Computed values

Calculations on gaseous WCl4 (name: tungsten tetrachloride) with G0W0@ωB97X-D3(BJ)//ωB97X-D3(BJ) (remark: not checked against measurements) yield an electron binding energy of occupied level 7, numbered downward from the highest with degenerate levels taken together of 14.6 eV, an electron binding energy of occupied level 8, numbered downward from the highest with degenerate levels taken together of 25.1 eV and an electron binding energy of occupied level 9, numbered downward from the highest with degenerate levels taken together of 25.5 eV.
Calculations on gaseous AuMe(PMe3) (name: methyl(trimethylphosphine)gold) with G0W0@ωB97X-D3(BJ)//ωB97X-D3(BJ) (remark: not checked against measurements) yield an electron binding energy of occupied level 7, numbered downward from the highest with degenerate levels taken together of 12.8 eV, an electron binding energy of occupied level 8, numbered downward from the highest with degenerate levels taken together of 14.4 eV, an electron binding energy of occupied level 9, numbered downward from the highest with degenerate levels taken together of 14.8 eV, an electron binding energy of occupied level 10, numbered downward from the highest with degenerate levels taken together of 15.5 eV, an electron binding energy of occupied level 11, numbered downward from the highest with degenerate levels taken together of 16.0 eV and an electron binding energy of occupied level 12, numbered downward from the highest with degenerate levels taken together of 18.6 eV.
With G0W0@ωB97X-D3(BJ)//ωB97X-D3(BJ), we obtain for gaseous ZrCl2(OiPr) (name: dichloro(isopropoxo)zirconium) (remark: not checked against measurements) an electron binding energy of occupied level 7, numbered downward from the highest with degenerate levels taken together of 12.9 eV, an electron binding energy of occupied level 8, numbered downward from the highest with degenerate levels taken together of 13.5 eV, an electron binding energy of occupied level 9, numbered downward from the highest with degenerate levels taken together of 14.2 eV, an electron binding energy of occupied level 10, numbered downward from the highest with degenerate levels taken together of 14.3 eV, an electron binding energy of occupied level 11, numbered downward from the highest with degenerate levels taken together of 15.4 eV and an electron binding energy of occupied level 12, numbered downward from the highest with degenerate levels taken together of 16.0 eV.
With G0W0@ωB97X-D3(BJ)//ωB97X-D3(BJ), we obtain for gaseous Ge(OMe)2 (name: dimethoxogermanium) an electron binding energy of occupied level 7, numbered downward from the highest with degenerate levels taken together of 15.3 eV, an electron binding energy of occupied level 8, numbered downward from the highest with degenerate levels taken together of 15.3 eV, an electron binding energy of occupied level 9, numbered downward from the highest with degenerate levels taken together of 15.6 eV, an electron binding energy of occupied level 10, numbered downward from the highest with degenerate levels taken together of 16.0 eV and an electron binding energy of occupied level 11, numbered downward from the highest with degenerate levels taken together of 17.6 eV.
With G0W0@ωB97X-D3(BJ)//ωB97X-D3(BJ), we obtain for gaseous HfCl3(NHtBu) (name: (tert-butylamido)trichlorohafnium) (remark: not checked against measurements) an electron binding energy of occupied level 7, numbered downward from the highest with degenerate levels taken together of 12.9 eV, an electron binding energy of occupied level 8, numbered downward from the highest with degenerate levels taken together of 13.0 eV, an electron binding energy of occupied level 9, numbered downward from the highest with degenerate levels taken together of 13.6 eV, an electron binding energy of occupied level 10, numbered downward from the highest with degenerate levels taken together of 13.8 eV, an electron binding energy of occupied level 11, numbered downward from the highest with degenerate levels taken together of 14.3 eV and an electron binding energy of occupied level 12, numbered downward from the highest with degenerate levels taken together of 14.7 eV.
Calculations on gaseous BFCl (name: chlorofluoroboron) with G0W0@ωB97X-D3(BJ)//ωB97X-D3(BJ) (remark: not checked against measurements) yield an electron binding energy of occupied level 7, numbered downward from the highest with degenerate levels taken together of 17.5 eV, an electron binding energy of occupied level 8, numbered downward from the highest with degenerate levels taken together of 17.5 eV, an electron binding energy of occupied level 9, numbered downward from the highest with degenerate levels taken together of 17.9 eV, an electron binding energy of occupied level 10, numbered downward from the highest with degenerate levels taken together of 20.2 eV, an electron binding energy of occupied level 11, numbered downward from the highest with degenerate levels taken together of 26.5 eV and an electron binding energy of occupied level 12, numbered downward from the highest with degenerate levels taken together of 39.0 eV.
With G0W0@ωB97X-D3(BJ)//ωB97X-D3(BJ), we obtain for gaseous Co(NMe2)2 (name: bis(dimethylamido)cobalt) (remark: not checked against measurements) an electron binding energy of occupied level 7, numbered downward from the highest with degenerate levels taken together of 9.8 eV, an electron binding energy of occupied level 8, numbered downward from the highest with degenerate levels taken together of 10.6 eV, an electron binding energy of occupied level 9, numbered downward from the highest with degenerate levels taken together of 10.8 eV, an electron binding energy of occupied level 10, numbered downward from the highest with degenerate levels taken together of 11.2 eV, an electron binding energy of occupied level 11, numbered downward from the highest with degenerate levels taken together of 12.0 eV and an electron binding energy of occupied level 12, numbered downward from the highest with degenerate levels taken together of 12.2 eV.
Calculations on gaseous MoCl(CO) (name: carbonylchloromolybdenum) with G0W0@ωB97X-D3(BJ)//ωB97X-D3(BJ) (remark: not checked against measurements) yield an electron binding energy of occupied level 7, numbered downward from the highest with degenerate levels taken together of 15.8 eV, an electron binding energy of occupied level 8, numbered downward from the highest with degenerate levels taken together of 16.5 eV, an electron binding energy of occupied level 9, numbered downward from the highest with degenerate levels taken together of 16.6 eV, an electron binding energy of occupied level 10, numbered downward from the highest with degenerate levels taken together of 17.0 eV, an electron binding energy of occupied level 11, numbered downward from the highest with degenerate levels taken together of 19.9 eV and an electron binding energy of occupied level 12, numbered downward from the highest with degenerate levels taken together of 23.5 eV.
Calculations on gaseous AsF (name: arsenic monofluoride) with G0W0@ωB97X-D3(BJ)//ωB97X-D3(BJ) (remark: not checked against measurements) yield an electron binding energy of occupied level 7, numbered downward from the highest with degenerate levels taken together of 20.4 eV and an electron binding energy of occupied level 8, numbered downward from the highest with degenerate levels taken together of 36.4 eV.
Calculations on gaseous CF3Br (name: bromotrifluoromethane) with G0W0@ωB97X-D3(BJ)//ωB97X-D3(BJ) (remark: not checked against measurements) yield an electron binding energy of occupied level 7, numbered downward from the highest with degenerate levels taken together of 21.1 eV, an electron binding energy of occupied level 8, numbered downward from the highest with degenerate levels taken together of 23.8 eV, an electron binding energy of occupied level 9, numbered downward from the highest with degenerate levels taken together of 26.8 eV and an electron binding energy of occupied level 10, numbered downward from the highest with degenerate levels taken together of 39.1 eV.
Calculations on gaseous AlCl2(NMe3) (name: dichloro(trimethylamine)aluminium) with G0W0@ωB97X-D3(BJ)//ωB97X-D3(BJ) (remark: not checked against measurements) yield an electron binding energy of occupied level 7, numbered downward from the highest with degenerate levels taken together of 12.3 eV, an electron binding energy of occupied level 8, numbered downward from the highest with degenerate levels taken together of 13.8 eV, an electron binding energy of occupied level 9, numbered downward from the highest with degenerate levels taken together of 14.2 eV, an electron binding energy of occupied level 10, numbered downward from the highest with degenerate levels taken together of 14.3 eV, an electron binding energy of occupied level 11, numbered downward from the highest with degenerate levels taken together of 14.5 eV and an electron binding energy of occupied level 12, numbered downward from the highest with degenerate levels taken together of 15.4 eV.
Calculations on gaseous HfF4(PH3) (name: tetrafluoro(phosphine)hafnium) with G0W0@ωB97X-D3(BJ)//ωB97X-D3(BJ) (remark: not checked against measurements) yield an electron binding energy of occupied level 7, numbered downward from the highest with degenerate levels taken together of 15.9 eV, an electron binding energy of occupied level 8, numbered downward from the highest with degenerate levels taken together of 22.5 eV, an electron binding energy of occupied level 9, numbered downward from the highest with degenerate levels taken together of 35.5 eV and an electron binding energy of occupied level 10, numbered downward from the highest with degenerate levels taken together of 36.2 eV.